Within DFT-r2SCAN, fluorite-type PtSn2 (Fm-3m) (+6.75% shear strain between [110] and [001]) is found to have a mean nearest-neighbour (NN) spacing of 2.752 Å, a shortest Pt–neighbor distance in the first coordination shell of 2.752 Å and a longest center-to-vertex distance in the Pt coordination polyhedron of 2.864 Å.
FeCo$_{2}$Ge$_{4}$ (C2/m) (+2.4% biaxial strain in the (001) plane, other dimensions held) was studied in DFT-PBEsol, where its mean nearest-neighbour (NN) spacing equals 2.312 Å, its shortest Ge–neighbor distance in the first coordination shell equals 2.268 Å and its longest center-to-vertex distance in the Ge coordination polyhedron equals 2.470 Å.
Ca2MnO4 (I4/mmm) (on the lattice of Ca2TaO4) was studied in DFT-r2SCAN, where its mean nearest-neighbour (NN) spacing equals 2.061 Å and its mean distance d$_{avg}$ of the 6 nearest atoms from the Mn site equals 1.961 Å.
Within DFT-r2SCAN, TiNi$_{2}$Si$_{6}$ (Immm) (+2% biaxial strain in the (010) plane, other dimensions held) is found to have a mean nearest-neighbour (NN) spacing of 2.404 Å, a shortest Si–neighbor distance in the first coordination shell of 2.352 Å and a longest center-to-vertex distance in the Si coordination polyhedron of 2.846 Å.
Within DFT-r2SCAN, InGa$_{4}$P$_{3}$Sb$_{2}$ (Imm2) (on the lattice of InGa4As3Sb2) is found to have a mean nearest-neighbour (NN) spacing of 2.528 Å and a mean distance d$_{avg}$ of the 4 nearest atoms from the P site of 2.503 Å.
Within DFT-PBEsol, CaReF6 (R-3) (-2.4% uniaxial strain along [0001], other dimensions held) is found to have a mean nearest-neighbour (NN) spacing of 1.988 Å, a shortest F–neighbor distance in the first coordination shell of 1.952 Å and a longest center-to-vertex distance in the F coordination polyhedron of 1.952 Å.
Within DFT-PBEsol, FeRuPt$_{4}$Ni$_{4}$ (P4mm) (+1.5% biaxial strain in the (110) plane, other dimensions held) is found to have a mean nearest-neighbour (NN) spacing of 2.592 Å, a shortest Ru–neighbor distance in the first coordination shell of 2.696 Å and a longest center-to-vertex distance in the Ru coordination polyhedron of 2.718 Å.
Within DFT-r2SCAN, NbSe (Cmcm) (on the lattice of VSe) is found to have a mean nearest-neighbour (NN) spacing of 2.638 Å and a mean distance d$_{avg}$ of the 6 nearest atoms from the Nb site of 2.644 Å.